First-principles data

| Crystal | Symmetry | Method | Remark | GaN–GaAs mixing energy (P63mc endmembers as reference) [meV/atom] |
|---|---|---|---|---|
| Ga6As5N | P31m, trigonal | r²SCAN | doubtful: it includes the strain energy of another functional's geometry | 88.56 |
| Ga3As2N | Cmc21, orthorhombic | PBEsol | - | 109.3 |